Relaxed structures from a DFT study of Ni(tmeda) adsorbed on Si-terminated NiSi2(111) precovered with 5.2 Cl per nm²

They can include metastable forms and reference structures, such as a clean host or a free molecule. Learned potentials proposed many of the starting structures, and made any amorphous part.

A slab (C6Cl6H16N2Ni37Si72), relaxed in rev-vdW-DF2 with the first 54 atoms held:
139
Lattice="11.5344 0 0 -5.7672 9.9891 0 0 0 32.5" pbc="T T F"
Si 0 2.22 6
Si 3.845 2.22 6
Si 7.69 2.22 6
Si -1.922 5.55 6
Si 1.922 5.55 6
Si 5.767 5.55 6
Si -3.845 8.879 6
Si 0 8.879 6
Si 3.845 8.879 6
Ni 1.922 1.11 6.785
Ni 5.767 1.11 6.785
Ni 9.612 1.11 6.785
Ni 0 4.44 6.785
Ni 3.845 4.44 6.785
Ni 7.69 4.44 6.785
Ni -1.922 7.769 6.785
Ni 1.922 7.769 6.785
Ni 5.767 7.769 6.785
Si 0 0 7.57
Si 3.845 0 7.57
Si 7.69 0 7.57
Si -1.922 3.33 7.57
Si 1.922 3.33 7.57
Si 5.767 3.33 7.57
Si -3.845 6.659 7.57
Si 0 6.659 7.57
Si 3.845 6.659 7.57
Si 1.922 1.11 9.139
Si 5.767 1.11 9.139
Si 9.612 1.11 9.139
Si 0 4.44 9.139
Si 3.845 4.44 9.139
Si 7.69 4.44 9.139
Si -1.922 7.769 9.139
Si 1.922 7.769 9.139
Si 5.767 7.769 9.139
Ni 0 0 9.924
Ni 3.845 0 9.924
Ni 7.69 0 9.924
Ni -1.922 3.33 9.924
Ni 1.922 3.33 9.924
Ni 5.767 3.33 9.924
Ni -3.845 6.659 9.924
Ni 0 6.659 9.924
Ni 3.845 6.659 9.924
Si 0 2.22 10.709
Si 3.845 2.22 10.709
Si 7.69 2.22 10.709
Si -1.922 5.55 10.709
Si 1.922 5.55 10.709
Si 5.767 5.55 10.709
Si -3.845 8.879 10.709
Si 0 8.879 10.709
Si 3.845 8.879 10.709
Si -1.901 3.317 12.278
Si 1.954 3.316 12.277
Si 5.796 3.32 12.303
Si -3.821 6.64 12.303
Si 0.03 6.64 12.295
Si 3.878 6.64 12.301
Si -5.74 9.967 12.277
Si -1.894 9.972 12.293
Si 1.953 9.973 12.295
Ni 0.028 2.202 13.012
Ni 3.864 2.204 13.038
Ni 7.729 2.205 13.042
Ni -1.888 5.522 13.042
Ni 1.951 5.521 13.04
Ni -3.822 8.87 13.039
Ni 0.03 8.861 13.037
Ni 3.881 8.869 13.04
Ni 5.797 5.532 13.074
Si 5.796 1.099 13.822
Si -1.899 7.749 13.822
Si 1.957 7.748 13.824
Si 1.956 1.09 13.859
Si 9.638 1.088 13.861
Si 0.032 4.425 13.858
Si 3.876 4.42 13.882
Si 7.721 4.422 13.884
Si 5.797 7.752 13.883
Si 0.047 2.189 15.312
Si 3.889 2.196 15.482
Si 7.745 2.2 15.485
Si -1.874 5.513 15.483
Si 1.973 5.51 15.481
Si 0.05 8.85 15.513
Si -3.804 8.85 15.483
Si 3.898 8.854 15.482
Si 5.816 5.522 15.562
Ni 1.968 1.083 16.137
Ni 5.819 1.092 16.067
Ni 9.664 1.084 16.139
Ni 0.05 4.402 16.134
Ni -1.882 7.733 16.067
Ni 1.98 7.732 16.069
Ni 3.888 4.404 16.165
Ni 7.748 4.41 16.166
Ni 5.814 7.75 16.165
Si -1.903 3.321 16.974
Si 2.002 3.321 16.981
Si 5.817 3.281 17.01
Si -3.782 6.644 17.012
Si 3.872 6.64 17.011
Si 0.048 6.653 16.953
Si -5.72 9.929 16.971
Si -1.852 9.947 16.957
Si 1.948 9.944 16.955
Ni 0.05 2.201 17.598
Cl 0.035 6.718 19.044
Cl -1.754 9.889 19.045
Cl 1.848 9.873 19.046
Cl 5.824 3.274 19.106
Cl 3.863 6.625 19.108
Cl -3.797 6.662 19.11
H 10.369 0.435 19.596
H 9.489 1.956 19.648
H 1.29 0.443 19.746
N 0.038 2.152 19.68
H 2.144 2.006 19.764
H 0.888 4.081 19.81
H -0.891 4.045 19.914
C 10.339 1.415 20.091
C 1.268 1.465 20.144
C 0.031 3.53 20.217
H 5.367 8.869 20.79
H 1.294 1.419 21.244
H 0.108 3.527 21.317
H 8.979 0.908 21.637
C 10.042 1.251 21.582
C 5.052 8.955 21.839
H 4.016 8.555 21.917
H 10.071 2.23 22.085
N 10.918 0.341 22.314
H 5.717 8.315 22.436
C 10.647 0.415 23.741
H 9.609 0.097 23.995
H -0.75 1.446 24.096
H 5.578 9.753 24.286

A slab (C6Cl6H16N2Ni37Si72), relaxed in rev-vdW-DF2 with the first 54 atoms held:
139
Lattice="11.5344 0 0 -5.7672 9.9891 0 0 0 32.5" pbc="T T F"
Si 0 2.22 6
Si 3.845 2.22 6
Si 7.69 2.22 6
Si -1.922 5.55 6
Si 1.922 5.55 6
Si 5.767 5.55 6
Si -3.845 8.879 6
Si 0 8.879 6
Si 3.845 8.879 6
Ni 1.922 1.11 6.785
Ni 5.767 1.11 6.785
Ni 9.612 1.11 6.785
Ni 0 4.44 6.785
Ni 3.845 4.44 6.785
Ni 7.69 4.44 6.785
Ni -1.922 7.769 6.785
Ni 1.922 7.769 6.785
Ni 5.767 7.769 6.785
Si 0 0 7.57
Si 3.845 0 7.57
Si 7.69 0 7.57
Si -1.922 3.33 7.57
Si 1.922 3.33 7.57
Si 5.767 3.33 7.57
Si -3.845 6.659 7.57
Si 0 6.659 7.57
Si 3.845 6.659 7.57
Si 1.922 1.11 9.139
Si 5.767 1.11 9.139
Si 9.612 1.11 9.139
Si 0 4.44 9.139
Si 3.845 4.44 9.139
Si 7.69 4.44 9.139
Si -1.922 7.769 9.139
Si 1.922 7.769 9.139
Si 5.767 7.769 9.139
Ni 0 0 9.924
Ni 3.845 0 9.924
Ni 7.69 0 9.924
Ni -1.922 3.33 9.924
Ni 1.922 3.33 9.924
Ni 5.767 3.33 9.924
Ni -3.845 6.659 9.924
Ni 0 6.659 9.924
Ni 3.845 6.659 9.924
Si 0 2.22 10.709
Si 3.845 2.22 10.709
Si 7.69 2.22 10.709
Si -1.922 5.55 10.709
Si 1.922 5.55 10.709
Si 5.767 5.55 10.709
Si -3.845 8.879 10.709
Si 0 8.879 10.709
Si 3.845 8.879 10.709
Si -1.893 3.314 12.293
Si 1.958 3.314 12.303
Si 5.792 3.311 12.303
Si -3.815 6.639 12.292
Si 0.033 6.642 12.295
Si 3.873 6.639 12.279
Si -5.736 9.977 12.278
Si -1.892 9.976 12.304
Si 1.943 9.977 12.279
Ni 0.028 2.197 13.037
Ni 7.724 2.197 13.043
Ni -1.89 5.532 13.035
Ni 1.962 5.539 13.045
Ni 5.791 5.538 13.04
Ni -3.826 8.859 13.033
Ni 0.041 8.86 13.046
Ni 3.871 8.865 13.011
Ni 3.878 2.204 13.073
Si 0.035 4.423 13.832
Si 7.716 4.423 13.832
Si -1.894 7.755 13.826
Si 1.954 1.09 13.863
Si 5.802 1.091 13.88
Si 9.644 1.098 13.855
Si 3.879 4.423 13.889
Si 1.953 7.747 13.867
Si 5.796 7.748 13.852
Si 3.89 8.856 15.319
Si 0.055 2.195 15.472
Si 7.74 2.189 15.485
Si -1.868 5.52 15.513
Si 1.99 5.531 15.492
Si 5.811 5.524 15.488
Si -3.795 8.847 15.468
Si 0.057 8.851 15.489
Si 3.902 2.192 15.559
Ni 1.971 1.072 16.136
Ni 9.667 1.082 16.131
Ni 0.065 4.413 16.083
Ni 7.737 4.411 16.081
Ni -1.874 7.746 16.075
Ni 1.987 7.748 16.15
Ni 5.807 7.743 16.126
Ni 5.831 1.073 16.16
Ni 3.901 4.42 16.176
Si -5.689 9.973 16.905
Si -1.868 3.325 16.965
Si 1.955 3.3 16.995
Si 5.841 3.306 17.008
Si -3.786 6.627 16.967
Si 0.029 6.626 16.96
Si 3.893 6.599 17.018
Si -1.876 9.942 17.003
Si 1.953 9.977 16.971
Ni 3.908 8.853 17.622
Cl 1.933 3.209 19.094
Cl 5.875 3.265 19.104
Cl -1.878 3.362 19.07
Cl -0.063 6.65 19.054
Cl -3.826 6.652 19.071
Cl -1.895 9.954 19.101
H 10.977 0.928 19.5
H 3.251 6.136 19.582
N 4.109 9.104 19.713
H -5.321 9.433 19.676
H 8.658 0.839 19.83
H 5.248 7.374 20.025
H 1.996 9.297 20.003
C 5.3 9.948 20.006
H 2.218 7.36 20.333
C 2.925 9.819 20.259
C 3.171 6.832 20.457
C 4.338 7.822 20.451
H 11.139 0.137 21.095
H 4.083 4.295 21.144
H 1.502 4.75 21.319
H 3.006 9.899 21.36
H 4.546 8.083 21.507
H 5.163 5.605 21.701
N 3.116 6.114 21.72
C 4.183 5.134 21.866
C 1.807 5.552 22.021
H 1.047 6.345 21.986
H 4.168 4.722 22.885
H 1.825 5.133 23.037

A slab (C6Cl6H16N2Ni37Si72), relaxed in rev-vdW-DF2 with the first 54 atoms held:
139
Lattice="11.5344 0 0 -5.7672 9.9891 0 0 0 32.5" pbc="T T F"
Si 0 2.22 6
Si 3.845 2.22 6
Si 7.69 2.22 6
Si -1.922 5.55 6
Si 1.922 5.55 6
Si 5.767 5.55 6
Si -3.845 8.879 6
Si 0 8.879 6
Si 3.845 8.879 6
Ni 1.922 1.11 6.785
Ni 5.767 1.11 6.785
Ni 9.612 1.11 6.785
Ni 0 4.44 6.785
Ni 3.845 4.44 6.785
Ni 7.69 4.44 6.785
Ni -1.922 7.769 6.785
Ni 1.922 7.769 6.785
Ni 5.767 7.769 6.785
Si 0 0 7.57
Si 3.845 0 7.57
Si 7.69 0 7.57
Si -1.922 3.33 7.57
Si 1.922 3.33 7.57
Si 5.767 3.33 7.57
Si -3.845 6.659 7.57
Si 0 6.659 7.57
Si 3.845 6.659 7.57
Si 1.922 1.11 9.139
Si 5.767 1.11 9.139
Si 9.612 1.11 9.139
Si 0 4.44 9.139
Si 3.845 4.44 9.139
Si 7.69 4.44 9.139
Si -1.922 7.769 9.139
Si 1.922 7.769 9.139
Si 5.767 7.769 9.139
Ni 0 0 9.924
Ni 3.845 0 9.924
Ni 7.69 0 9.924
Ni -1.922 3.33 9.924
Ni 1.922 3.33 9.924
Ni 5.767 3.33 9.924
Ni -3.845 6.659 9.924
Ni 0 6.659 9.924
Ni 3.845 6.659 9.924
Si 0 2.22 10.709
Si 3.845 2.22 10.709
Si 7.69 2.22 10.709
Si -1.922 5.55 10.709
Si 1.922 5.55 10.709
Si 5.767 5.55 10.709
Si -3.845 8.879 10.709
Si 0 8.879 10.709
Si 3.845 8.879 10.709
Si -1.902 3.318 12.278
Si 1.954 3.317 12.276
Si 5.795 3.319 12.303
Si -3.822 6.639 12.303
Si 0.03 6.641 12.295
Si 3.878 6.64 12.301
Si -5.741 9.968 12.277
Si -1.894 9.972 12.293
Si 1.953 9.973 12.295
Ni 0.027 2.204 13.012
Ni 3.863 2.204 13.038
Ni 7.729 2.204 13.043
Ni -1.888 5.523 13.042
Ni 1.951 5.522 13.04
Ni -3.823 8.87 13.038
Ni 0.03 8.861 13.037
Ni 3.881 8.869 13.04
Ni 5.797 5.532 13.074
Si 5.795 1.099 13.822
Si 1.957 7.748 13.824
Si -1.9 7.75 13.821
Si 1.954 1.091 13.856
Si 9.639 1.088 13.861
Si 0.033 4.427 13.861
Si 3.875 4.42 13.884
Si 7.721 4.422 13.883
Si 5.797 7.751 13.882
Si 0.045 2.193 15.312
Si 3.888 2.196 15.481
Si 7.743 2.198 15.485
Si -1.875 5.515 15.484
Si 1.974 5.511 15.483
Si 0.05 8.85 15.514
Si -3.807 8.852 15.481
Si 3.9 8.854 15.483
Si 5.815 5.52 15.562
Ni 1.964 1.083 16.132
Ni 5.817 1.092 16.067
Ni 9.665 1.084 16.139
Ni 0.05 4.406 16.139
Ni -1.884 7.737 16.066
Ni 1.981 7.733 16.07
Ni 3.888 4.403 16.167
Ni 7.748 4.409 16.164
Ni 5.814 7.748 16.165
Si -1.902 3.317 16.966
Si 2.002 3.317 16.978
Si 5.817 3.282 17.012
Si -3.781 6.644 17.007
Si 3.872 6.641 17.014
Si 0.047 6.658 16.955
Si -5.721 9.923 16.98
Si 1.947 9.947 16.956
Si -1.856 9.951 16.955
Ni 0.055 2.185 17.597
Cl 0.025 6.78 19.047
Cl -1.793 9.925 19.046
Cl 1.847 9.897 19.043
Cl 5.833 3.286 19.11
Cl 3.863 6.634 19.111
Cl -3.789 6.663 19.104
H -0.871 4.117 19.598
H 0.887 4.121 19.647
H 9.445 1.988 19.744
N 0.017 2.217 19.68
H 1.262 0.516 19.808
H 10.371 0.466 19.76
H 2.12 2.075 19.915
C 10.342 1.495 20.142
C -0.005 3.654 20.091
C 1.214 1.533 20.216
H 8.937 4.228 20.797
H 10.289 1.494 21.242
H 1.171 1.467 21.317
C 0.002 3.991 21.582
H 0.233 5.084 21.638
C -2.366 4.452 21.846
H -2.199 5.55 21.93
H 0.839 3.48 22.084
N -1.221 3.681 22.316
H 8.284 4.189 22.443
C -1.019 3.874 23.744
H -0.779 4.931 24.002
H -0.191 3.24 24.094
H -1.929 3.587 24.289

A slab (C6Cl6H16N2Ni37Si72), relaxed in rev-vdW-DF2 with the first 54 atoms held:
139
Lattice="11.5344 0 0 -5.7672 9.9891 0 0 0 32.5" pbc="T T F"
Si 0 2.22 6
Si 3.845 2.22 6
Si 7.69 2.22 6
Si -1.922 5.55 6
Si 1.922 5.55 6
Si 5.767 5.55 6
Si -3.845 8.879 6
Si 0 8.879 6
Si 3.845 8.879 6
Ni 1.922 1.11 6.785
Ni 5.767 1.11 6.785
Ni 9.612 1.11 6.785
Ni 0 4.44 6.785
Ni 3.845 4.44 6.785
Ni 7.69 4.44 6.785
Ni -1.922 7.769 6.785
Ni 1.922 7.769 6.785
Ni 5.767 7.769 6.785
Si 0 0 7.57
Si 3.845 0 7.57
Si 7.69 0 7.57
Si -1.922 3.33 7.57
Si 1.922 3.33 7.57
Si 5.767 3.33 7.57
Si -3.845 6.659 7.57
Si 0 6.659 7.57
Si 3.845 6.659 7.57
Si 1.922 1.11 9.139
Si 5.767 1.11 9.139
Si 9.612 1.11 9.139
Si 0 4.44 9.139
Si 3.845 4.44 9.139
Si 7.69 4.44 9.139
Si -1.922 7.769 9.139
Si 1.922 7.769 9.139
Si 5.767 7.769 9.139
Ni 0 0 9.924
Ni 3.845 0 9.924
Ni 7.69 0 9.924
Ni -1.922 3.33 9.924
Ni 1.922 3.33 9.924
Ni 5.767 3.33 9.924
Ni -3.845 6.659 9.924
Ni 0 6.659 9.924
Ni 3.845 6.659 9.924
Si 0 2.22 10.709
Si 3.845 2.22 10.709
Si 7.69 2.22 10.709
Si -1.922 5.55 10.709
Si 1.922 5.55 10.709
Si 5.767 5.55 10.709
Si -3.845 8.879 10.709
Si 0 8.879 10.709
Si 3.845 8.879 10.709
Si -1.9 3.323 12.301
Si 1.958 3.316 12.291
Si 5.797 3.316 12.28
Si -3.823 6.644 12.294
Si 0.017 6.636 12.289
Si 3.88 6.637 12.294
Si -5.737 9.975 12.302
Si -1.9 9.97 12.278
Si 1.947 9.967 12.29
Ni 0.037 2.212 13.039
Ni 3.884 2.201 13.036
Ni 7.708 2.204 13.034
Ni 1.958 5.534 13.03
Ni 5.797 5.523 13.04
Ni -3.817 8.864 13.036
Ni 0.015 8.857 13.036
Ni 3.877 8.855 13.04
Ni -1.913 5.541 13.064
Si 5.801 1.081 13.849
Si 9.642 1.1 13.802
Si 0.029 4.435 13.831
Si 1.947 7.749 13.83
Si 5.807 7.742 13.847
Si 1.957 1.094 13.853
Si 3.874 4.424 13.872
Si 7.709 4.419 13.894
Si -1.907 7.759 13.891
Si 3.932 2.182 15.425
Si 0.027 8.815 15.438
Si 0.082 2.209 15.509
Si 7.747 2.197 15.469
Si -1.903 5.536 15.515
Si 1.987 5.512 15.469
Si 5.813 5.502 15.512
Si 3.913 8.841 15.499
Si -3.798 8.861 15.494
Ni 9.69 1.093 16.042
Ni 5.874 1.03 16.123
Ni 2.009 1.092 16.122
Ni 0.047 4.438 16.085
Ni 3.905 4.385 16.149
Ni 1.971 7.735 16.09
Ni 5.823 7.731 16.099
Ni 7.706 4.379 16.177
Ni -1.892 7.773 16.192
Si 0.062 6.634 16.915
Si 2.026 9.948 16.901
Si 3.958 0.082 16.995
Si -1.857 3.298 16.952
Si 1.973 3.305 16.98
Si -3.816 6.622 17.014
Si 3.889 6.631 16.979
Si -5.712 9.968 16.956
Si 5.757 3.163 17.05
Ni 5.195 1.389 18.568
Cl 7.942 0.047 19.014
Cl -1.656 3.35 19.044
Cl 1.731 3.36 19.091
Cl 7.713 6.58 19.141
Cl 3.739 6.842 19.072
H -1.14 8.114 19.108
Cl 5.69 9.971 19.051
H -3.091 9.361 19.193
H 5.679 4.625 19.311
H 3.998 4.104 19.641
H 7.487 3.24 19.754
H 2.586 0.973 19.952
C 5.023 4.101 20.016
C -0.787 8.598 20.028
H 0.308 8.578 20.049
C -2.757 9.958 20.049
N 4.493 0.006 20.07
N 5.497 2.71 20.201
C 6.924 2.803 20.583
H 7.348 1.821 20.804
H -1.191 8.035 20.891
H 5.067 4.642 20.98
H -3.139 9.47 20.966
H 3.658 2.339 21.144
C 4.946 0.617 21.343
C 4.719 2.106 21.31
H 6.014 0.386 21.467
H 7.024 3.458 21.469
H 4.406 0.156 22.192
H 5.017 2.571 22.27

A slab (C6Cl6H16N2Ni37Si72), relaxed in rev-vdW-DF2 with the first 54 atoms held:
139
Lattice="11.5344 0 0 -5.7672 9.9891 0 0 0 32.5" pbc="T T F"
Si 0 2.22 6
Si 3.845 2.22 6
Si 7.69 2.22 6
Si -1.922 5.55 6
Si 1.922 5.55 6
Si 5.767 5.55 6
Si -3.845 8.879 6
Si 0 8.879 6
Si 3.845 8.879 6
Ni 1.922 1.11 6.785
Ni 5.767 1.11 6.785
Ni 9.612 1.11 6.785
Ni 0 4.44 6.785
Ni 3.845 4.44 6.785
Ni 7.69 4.44 6.785
Ni -1.922 7.769 6.785
Ni 1.922 7.769 6.785
Ni 5.767 7.769 6.785
Si 0 0 7.57
Si 3.845 0 7.57
Si 7.69 0 7.57
Si -1.922 3.33 7.57
Si 1.922 3.33 7.57
Si 5.767 3.33 7.57
Si -3.845 6.659 7.57
Si 0 6.659 7.57
Si 3.845 6.659 7.57
Si 1.922 1.11 9.139
Si 5.767 1.11 9.139
Si 9.612 1.11 9.139
Si 0 4.44 9.139
Si 3.845 4.44 9.139
Si 7.69 4.44 9.139
Si -1.922 7.769 9.139
Si 1.922 7.769 9.139
Si 5.767 7.769 9.139
Ni 0 0 9.924
Ni 3.845 0 9.924
Ni 7.69 0 9.924
Ni -1.922 3.33 9.924
Ni 1.922 3.33 9.924
Ni 5.767 3.33 9.924
Ni -3.845 6.659 9.924
Ni 0 6.659 9.924
Ni 3.845 6.659 9.924
Si 0 2.22 10.709
Si 3.845 2.22 10.709
Si 7.69 2.22 10.709
Si -1.922 5.55 10.709
Si 1.922 5.55 10.709
Si 5.767 5.55 10.709
Si -3.845 8.879 10.709
Si 0 8.879 10.709
Si 3.845 8.879 10.709
Si 7.713 0.008 12.294
Si -1.893 3.317 12.279
Si 1.955 3.306 12.278
Si 5.806 3.32 12.301
Si -3.815 6.63 12.301
Si 0.019 6.64 12.294
Si 3.869 6.645 12.311
Si -5.744 9.968 12.277
Si -1.892 9.969 12.287
Ni 0.03 2.194 13.021
Ni 3.88 2.193 13.032
Ni 1.93 5.511 13.036
Ni -3.816 8.862 13.028
Ni 0.027 8.87 13.035
Ni 3.863 8.894 13.041
Ni 7.736 2.227 13.054
Ni -1.891 5.518 13.052
Ni 5.806 5.529 13.071
Si 1.963 1.085 13.845
Si 5.818 1.106 13.84
Si 3.874 4.416 13.833
Si -1.895 7.743 13.825
Si 1.946 7.747 13.797
Si 5.786 7.76 13.822
Si 9.63 1.114 13.921
Si 0.012 4.411 13.9
Si 7.731 4.428 13.963
Si 0.058 2.175 15.329
Si -3.803 8.832 15.444
Si 3.925 2.181 15.456
Si 7.781 2.248 15.542
Si -1.864 5.49 15.526
Si 1.951 5.499 15.463
Si 5.824 5.525 15.549
Si 0.048 8.864 15.495
Si 3.856 8.889 15.476
Ni 1.956 7.716 16.038
Ni 2.012 1.052 16.118
Ni 5.864 1.104 16.093
Ni 3.886 4.401 16.093
Ni -1.873 7.73 16.073
Ni 5.768 7.767 16.076
Ni 9.663 1.12 16.232
Ni 0.041 4.377 16.2
Ni 7.764 4.437 16.288
Si 2.021 3.305 16.889
Si 0.048 6.64 16.946
Si 3.857 6.63 16.945
Si -5.716 9.924 16.909
Si 5.773 3.299 17.009
Si -3.823 6.738 16.985
Si -1.818 9.942 16.953
Si 1.957 9.911 16.971
Si -1.848 3.345 17.334
Ni 0.141 2.143 17.605
H 7.662 4.718 19.037
Cl 3.858 6.556 19.047
Cl -4.163 7.372 19.001
Cl 1.891 9.457 19.034
Cl -1.568 9.888 19.048
Cl 5.344 3.323 19.103
Cl 0.053 6.662 19.065
H 7.634 2.33 19.161
H 1.696 0.061 19.325
H 2.74 2.237 19.284
N 9.34 3.518 19.447
H 9.122 1.42 19.483
H -2.393 5.604 19.535
N 0.69 1.881 19.708
C 8.525 4.717 19.705
C 8.554 2.312 19.751
H 1.826 3.688 19.797
H 5.756 9.873 19.829
H -0.296 4.346 19.854
C 0.919 0.447 19.987
C 1.96 2.608 19.956
C -0.988 3.64 20.332
C -0.3 2.353 20.7
H 8.275 2.283 20.819
H 8.169 4.711 20.75
H 10.51 1.549 20.874
H 1.254 0.307 21.034
H 2.295 2.436 20.997
H -1.34 4.112 21.265
H 0.22 2.506 21.666
